First-principles data

r2SCAN meta-GGA run on ZrNiIr (Imma) finished: average distance from Ir to its 6 nearest neighbors = 2.568 Å
r2SCAN meta-GGA run on RuIrS4 (P21/c) finished: average distance from Ir to its 6 nearest neighbors = 2.360 Å, average distance from Ru to its 6 nearest neighbors = 2.346 Å